{"formula": "hexagonal SnSSe", "sg": "P6₃mc", "xc": "r2SCAN+D3(BJ)", "lowest optical-branch frequency at the BZ center (negative for an imaginary mode) [1/cm]": 23.23}